Computed values

r²SCAN predicts that Ti_Si at the Si core of the basal-plane 30° Shockley partial dislocation in C1 Si1 (space group P6₃mc) (4H polytype, Burgers vector 1/3⟨1-100⟩, line along ⟨11-20⟩, glide plane (0001), core structure: glide set, with its core atoms paired along the line, one defect per 12.3 Å of line) has a nearest-neighbor distance of Ti in bulk, q = 0 of 2 Å, a Löwdin partial charge of Ti in the bulk for the 0 charge state of 1.18 e and a relaxation volume Ω_rel in the bulk for charge state 0 of 5.3 Å^3.
r²SCAN gives titanium replacing silicon at the Shockley partial of 30° character in Si (space group Fd3̄m) (Burgers vector 1/6⟨112⟩, line along ⟨110⟩, glide plane (111), core structure: glide set, with its core atoms paired along the line, one defect per 15.4 Å of line) a Ti nearest-neighbour distance at the dislocation core (q = 0) of 2.45 Å, a q_Löwdin(Ti) at the dislocation core, defect charge q = 0 of 0.70 e, a distance from the dislocation core center to the most stable site, q = 0 of 1.3 Å and an excess Voronoi volume of its most stable site in the clean dislocation core, for charge state 0 of 1.1 %.